Calculated properties

Formula	Space group	System	Functional	Remark	Result
a-In–Ga–Zn–O with cation ratio In:Ga:Zn = 4:2:3	-	O atom (bonded to 2 In and 2 Zn; 3.34 Å from the defect) at an O vacancy with one H 2.2 Å away (charge -1; as H on metal; the missing O was bonded to 2 In and 2 Ga; the metals nearest to the vacant site are In at 1.5 Å, Zn at 1.7 Å, In at 2.3 Å, Ga at 2.8 Å and Ga at 3.7 Å)	HSE06 on r²SCAN geometries	such values missed their lab check; a learned potential made the glass; metals trap two of the electrons, and in HSE06 such forms are almost never as stable as charge +1	NQCC C_Q for ¹⁷O -1.77 MHz
amorphous In-Ga-Zn oxide (In:Ga:Zn = 3:1:1)	-	O atom (bonded to 1 In, 1 Ga and 1 Zn; 2.64 Å from the defect) at an O vacancy (charge 0; the missing O was bonded to 1 In and 2 Ga; nearest metals In at 1.5 Å, Ga at 1.6 Å, Ga at 2.4 Å, Zn at 2.7 Å and In at 3.4 Å)	LAK on r²SCAN geometries	such values missed their lab check; a learned potential made the glass; the sign means little, as η is near 1	NQCC C_Q for ¹⁷O -3.44 MHz
non-crystalline Si2N2O with functional groups at areal densities of 1.7 nm⁻² (NH2), 3.4 nm⁻² (OH) and 3.4 nm⁻² (NH)	-	etch step (*NH)2(*O)Si(OH) + HCl(g) → (*NH)2SiCl(OH) + *OH (HCl breaking the Si-O back bond), at the silicon atom that originally has 1.62 and 1.66 Å Si-O bonds and 1.70 and 1.73 Å Si-N bonds, losing the 1.66 Å bond, 1.18 nm² per cell	RPBE//r²SCAN+rVV10	not checked against measurements; its edge-sharing tetrahedra may be unusually reactive; one patch of a glass that a learned potential made; one site of one small amorphous model; the surface is metastable, as it has a lower form	E_rxn (product minus isolated reactants) 0.31 eV
molybdenite (molybdenum(IV) sulfide)	P63/mmc, No. 194	oxygen-fluorine pair (O_S–F_S), 2H polytype, at the measured lattice, charge 0, Cs symmetry, local vibrational mode: the 2nd highest of 4	r²SCAN	-	change in harmonic vibrational frequency upon ¹⁸O labeling of the ¹⁶O atom of the defect -25.4 cm⁻¹